First-principles data

SnInPt2Sr (P21/m) by r2SCAN meta-GGA -> density of states at the Fermi level with spin-orbit coupling 0.47 per eV per atom